Simulation summary

formula; symmetry; theory; electron-phonon mass enhancement parameter λ
Tc₃Al; P6₃/mmc, No. 194; linear response in PBEsol; 1.20
LiScIrGe; F4̄3m, No. 216; linear response in PBEsol; 0.60
CsCl-type HfOs; -; linear response in PBEsol; 0.08
TiOF (titanium(III) oxyfluoride); P4/mmm, No. 123; linear response in PBEsol; 0.49
Zr₂CuSb₃; P4̄m2, No. 115; linear response in PBEsol; 0.45
La₃PbH; Pm3̄m, No. 221; linear response in PBEsol; 1.67
YC₄; Cmcm, No. 63; linear response in PBEsol; 0.36
NaCu₂P₂; I4/mmm, No. 139; linear response in PBEsol; 0.19
Nb2W; Cmme; linear response in PBEsol; 0.82